Simulation summary

tetragonal CdCu2O4 (space group I41/a), elements: metals; r²SCAN; minimum site-exchange energy of two unlike atoms 3.11 eV
monoclinic Os2As3Se (space group C2/m), elements: metals; r2SCAN+rVV10; minimum site-exchange energy of two unlike atoms 4.73 eV
cubic In3La (space group Pm-3m), elements: metals; r²SCAN; minimum site-exchange energy of two unlike atoms 2.69 eV
orthorhombic InTb6Si2 (space group Immm); r²SCAN; minimum site-exchange energy of two unlike atoms 0.97 eV
monoclinic Sn4Co3 (space group C2/m); r²SCAN (remark: another defect is cheaper); minimum site-exchange energy of two unlike atoms 1.93 eV
Co2HfSi (space group Cmcm); r²SCAN; minimum site-exchange energy of two unlike atoms 3.14 eV
cubic Ni2Mg (space group Fd-3m), elements: metals; r²SCAN; minimum site-exchange energy of two unlike atoms 1.79 eV
B2 TiCo (space group Pm-3m), elements: metals; r²SCAN; minimum site-exchange energy of two unlike atoms 2.43 eV